Calculated properties

Task: estimate the HSE06 at r2SCAN's lattice result for the complex formed by a substitutional As impurity and N at an interstitial site in elemental silicon (charge 0, Cs symmetry).
Answer: mean distance from N to 2 Si neighbours (for the defect's N, 64-site cell, one k-point) 1.715 Å

Q: What does transition-state theory on rev-vdW-DF2//r2SCAN+rVV10 (no better than guessing on published processes) give for the initial uptake of MoO2Cl2 after the inhibitor ethanol (100 Pa; a layer with a one-molecule gap in each cell wherever it stays) on bare Mo(110) vs. monoclinic ZrO2(-111) hydroxylated to 4.5 nm⁻² bridging OH (precursor at 10 Pa) (remark: this method missed its lab check on sticking probabilities; first steps on ideal surfaces, not a film's selectivity; this approach missed its lab check on selectivity; uptake on Mo(110) is rough)?
A: The log10 of the uptake rate on Mo(110) over that on ZrO2 (250 °C) is 0.0.

Q: What does r2SCAN on r2SCAN+rVV10 geometries give for a C atom (in C4H10AlO4; bonded to H, O and 2 C) of the adsorbed product of the step O-AlMe(OiPr)* + O3 → O-Al(OiPr)(OOOMe)* (earlier: AlMe2(OiPr) monomer binds at O-H and loses Me as CH4) on α-cristobalite SiO2(101) with 4.9 single silanols per nm² (coverage 0.61 per nm²) (remark: the product may have lower forms)?
A: The Bader charge of C (ground state) is 0.58 e, the Bader charge of C (with the core hole, counting its charge) is -0.55 e and the adsorbate's gain of Bader electrons with the core hole (which overstates the charge transfer) is 0.08.

Task: estimate the HSE06 result for B on Si's site next to O on C's site in 4H-SiC (P63mc) (4H polytype, charge 0, spin 1/2, on the hexagonal site of C and the quasi-cubic site of Si, about Cs symmetry, nucleus: Si with 1 O at 1.85 Å and 3 C at 1.85 to 1.86 Å, 3.6 Å from the atom with the most spin, mean of 2 alike) (remark: rough, as it's sensitive to the k-mesh; the isotropic part lacks core polarization).
Answer: isotropic ²⁹Si hyperfine coupling a -17.7 MHz and axial ²⁹Si hyperfine coupling b (A∥ = a + 2b) -3.80 MHz

Q: What does HSE06 give for B-site W in zinc-blende boron monophosphide?
A: The zero phonon line (electron capture at charge +1) is 1.15 eV, the relaxation energy (electron capture at charge +1) is 0.08 eV, the emission peak if radiative (electron capture at charge +1) is 1.07 eV and the emission width at 300 K (electron capture at charge +1) is 0.15 eV.

Task: estimate the ωB97M-V//ωB97X-D3(BJ) result for gaseous WCpH⁺ (cation of: (cyclopentadienyl)hydridotungsten).
Answer: ground-state spin multiplicity 4

Task: estimate the HSE06 on r2SCAN geometries result for an H atom (of a hydroxyl; nearest O at 0.966 and 2.47 Å; its O has Ga at 1.88 Å (which has 4 O), In at 2.15 Å (5 O)) at interstitial H (charge +1; as a hydroxyl; nearest metals Ga at 2.4 Å, In at 2.6 Å, Zn at 3.2 Å, Zn at 3.4 Å and Ga at 3.8 Å) in low-density amorphous structure of InGaZnO4 at 5.24 grams per cubic centimetre (remark: such values missed their lab check, which had only other elements; a learned potential made the glass; the structure isn't a minimum in HSE06).
Answer: quadrupole coupling C_Q of ²H 0.299 MHz and field-gradient asymmetry η 0.08

Q: What does rev-vdW-DF2 give for the reaction Mo(N(CH3)2)4(g) + 8/7 HCHO(g) → Mo(s) + 24/7 HN(CH3)2(g) + 4/7 HCN(g) + 8/7 CO(g) + 4/7 CH3(g) (remark: this method missed its lab check, putting depositions too far uphill)?
A: The electronic reaction energy is 1.00 eV, the reaction free energy with each gas at 1 bar (200 °C) is -1.76 eV, the reaction free energy with each gas at 1 bar (300 °C) is -2.30 eV and the reaction free energy with each gas at 1 bar (400 °C) is -2.84 eV.

Task: estimate the PBEsol result for a 2-atom W cluster on TiN(111), with a full layer of NH in the places of the next N (lowest form found, unreacted with the surface) (remark: the same calculation in r2SCAN+rVV10 missed its lab check; rests on an intact structure that is metastable against reacting with the surface; an idealized termination).
Answer: binding energy per atom against isolated adatoms (positive if bound) 0.33 eV, energy to detach one atom as an isolated adatom 0.67 eV, energy per atom relative to the bulk metal 3.33 eV and binding energy per atom against free atoms (positive if bound) 5.82 eV

Q: What does r2SCAN+rVV10 give for polar Pca2₁ HfO2 with cation-site fractions of 3.12% Y and 3.12% Nb (stress-free, one quasi-random Hf30YNbO64 cell, lowest unconstrained path found for polarization reversal in 32 formula units)?
A: The volume per cation site (at the transition state) is 32.98 Å³ and the calculated band gap (at the transition state) is 3.6 eV.

Q: What does HISS give for a regular C-C bond near the interface of SiO2 on the polar faces of 4H-SiC (model 4) (1.1 Å into the 4H-SiC from interface 1, the Si face, (0001), of 4H-SiC against SiO2, at a site bonded to 1 C + 3 Si, Fermi level at the VBM of 4H-SiC) (remark: one site in one model; the defect moves or rebonds away from this site; not checked against measurements)?
A: The formation energy from the neutral site as built (charge +2) is -0.59 eV and the formation energy from the neutral site as built (charge +1) is 0.64 eV.

Q: What does LDA give for zincblende Al0.75Sc0.25N with 4.17% Y cation substitution (stress-free, one quasi-random Al34Sc12Y2N48 cell) (remark: not checked against measurements)?
A: The energy relative to the wurtzite phase is 111.0 meV per formula unit.

Q: What does transition-state theory on HSE06-D3(BJ)//r2SCAN+rVV10 give for MoCl5 adsorbed on a full inhibitor layer of octylphosphonic acid (bound by OctPO3H2 + NH2* → PC8H18O3* + NH3; 4.3 per nm²), less one molecule per cell, on a-Si3N4 with an areal density of 4.3 per nm² for NH2 and 4.3 per nm² for NH (1.16 nm² cell) (remark: not checked against measurements; one patch of a glass that a learned potential made; the reference layer relaxed to a lower form; the slab has a lower form; with estimated vibrations)?
A: The log10 of the rate constant of molecular desorption in s⁻¹ (250 °C) is 11.5 and the log10 of the rate constant of molecular desorption in s⁻¹ (400 °C) is 12.7.

Q: What does r2SCAN give for MgZn2-type Ru2Sc (remark: not checked against measurements)?
A: The Fermi surface area summed over both spins is 30.2 Å⁻², the mean Fermi velocity is 3.47 ×10⁵ m/s and the density of states at the Fermi level is 1.03 states/(eV atom).

Q: What does RPBE//rev-vdW-DF2 give for the reaction 3 CoSi2(s) + [CoCl2]2(g) → 5 CoSi(s) + SiCl4(g) (remark: this method missed its lab check, putting depositions too far uphill)?
A: The electronic reaction energy is -5.32 eV, the reaction free energy with each gas at 1 bar (200 °C) is -4.83 eV, the reaction free energy with each gas at 1 bar (300 °C) is -4.74 eV and the reaction free energy with each gas at 1 bar (400 °C) is -4.64 eV.

Task: estimate the B2GP-PLYP-D3(BJ)//ωB97X-D3(BJ) result for gaseous Os(OH)3⁺ (triplet, cation of: trihydroxoosmium) (remark: the singlet is spin-contaminated, so the true gap is probably about twice this).
Answer: electronic energy of the singlet relative to the triplet 0.39 eV